Calculated properties

rhombohedral ordered Rb0.25K0.75InSbH (R3m, No. 160)
functional: DFT-HSE06
mixing enthalpy with respect to R3m KInSbH and R3m RbInSbH: 0.336 meV atom⁻¹